Zr$_{3}$NiC in Cmcm, orthorhombic | r2SCAN meta-GGA | bulk elastic modulus: 149 GPa
molybdenum digermanide (MoGe$_{2}$) in Pnma, orthorhombic | DFT (PBEsol) | bulk elastic modulus: 176 GPa